Compound & Space group & Case & Functional & Result \\
\hline
Pb$_{4}$SeS$_{3}$ & Pm$\bar{3}$m & - & GGA-PBE & unit cell dimension a 6.061 Å; density 7.489 g/cm3; mean NN distance 3.030 Å; mean interatomic distance between lead and its 6 nearest neighbouring atoms 3.030 Å \\
YSc3AlN5 & Cm & O substituting for N (next to 4 Sc and 2 Y), 1 in 15 & r²SCAN & unit cell dimension a 10.57 Å; b lattice parameter 3.187 Å; cell length c 7.830 Å; average of the 6 shortest interatomic distances from the doping site 2.323 Å; change in average atomic volume -0.510 % \\
Cd$_{2}$HgTe$_{3}$ (cadmium mercury telluride) & Pm & $\mathrm{Zn_{Cd}}$ center (site 4 of 4), substitution level 1/8 & r²SCAN & unit cell dimension a 7.989 Å; b lattice parameter 4.619 Å; cell length c 11.30 Å; average of the 4 shortest interatomic distances from the doping site 2.688 Å; change in average atomic volume -1.705 % \\
Ni4Al3Sn & Im-3m & - & r²SCAN & unit cell dimension a 5.875 Å \\
YInAl$_{2}$O$_{6}$ (yttrium indium aluminum oxide) & R3 & - & GGA-PBEsol & unit cell dimension a 5.270 Å; cell length c 13.60 Å; density 5.385 g/cm3; mean NN distance 1.981 Å; mean interatomic distance between aluminum and its 6 nearest neighbouring atoms 1.962 Å \\
intermetallic NiCu$_{3}$Al$_{4}$ & P4/mmm & - & GGA-PBEsol & unit cell dimension a 2.935 Å; cell length c 11.67 Å \\
LiGa3 & Pm-3m & - & GGA-PBEsol & unit cell dimension a 3.994 Å; density 5.635 g/cm3; mean NN distance 2.824 Å; minimum distance between any two atoms 2.824 Å \\
MgCd4O5 & C2/m & Au substituting for Cd (site 2 of 2), 1 in 12 & GGA-PBEsol & unit cell dimension a 10.81 Å; b lattice parameter 3.222 Å; cell length c 8.081 Å; average of the 6 shortest interatomic distances from the doping site 2.349 Å; change in average atomic volume 0.738 % \\
TiFeCl6 & R3 & - & rev-vdW-DF2 & unit cell dimension a 6.036 Å; cell length c 17.14 Å; density 2.914 g/cm3; mean NN distance 2.371 Å; average spacing between neighboring layers 5.713 Å \\
Li$_{2}$Co$_{3}$NbO$_{8}$ (lithium cobalt niobium oxide) & R$\bar{3}$m & - & GGA-PBE & unit cell dimension a 5.835 Å; cell length c 14.03 Å \\
Mg$_{4}$Sb$_{2}$O & I4/mmm & - & GGA-PBEsol & unit cell dimension a 4.314 Å; cell length c 14.37 Å; density 4.429 g/cm3; mean NN distance 2.383 Å; minimum distance between any two atoms 2.157 Å \\
Mg4CdS5 & R3m & I substituting for S (site 1 of 5), 6.67% I & GGA-PBE & unit cell dimension a 4.110 Å; cell length c 50.88 Å; average of the 4 shortest interatomic distances from the doping site 2.990 Å; change in average atomic volume 4.758 % \\
Ga$_{2}$NAs & R3m & $\mathrm{S_{As}}$ center, substitution level 1/7 & GGA-PBEsol & unit cell dimension a 3.584 Å; cell length c 17.89 Å; average of the 4 shortest interatomic distances from the doping site 2.356 Å; change in average atomic volume -0.338 % \\
intermetallic NiAgCu$_{2}$ & P2$_{1}$/m & - & GGA-PBEsol & unit cell dimension a 4.544 Å; b lattice parameter 2.639 Å; cell length c 8.493 Å; density 9.741 g/cm3; mean NN distance 2.506 Å; lattice angle β of the conventional cell 100.5 deg \\
TaSTe & P-6m2 & Nb substituting for Ta (next to 6 Te), 25% Nb & rev-vdW-DF2 & unit cell dimension a 3.423 Å; average of the 6 shortest interatomic distances from the doping site 2.797 Å; change in average atomic volume 0.100 % \\
BiSb$_{3}$Se$_{2}$Te$_{4}$ & - & $\mathrm{Ge_{Sb}}$ center (site 2 of 3) in a sheet, substitution level 1/6 & GGA-PBEsol & unit cell dimension a 4.145 Å; b lattice parameter 7.185 Å; thickness t measured between outermost atomic centres 7.130 Å; average of the 6 shortest interatomic distances from the doping site 2.882 Å; relative change in area per atom -1.794 % \\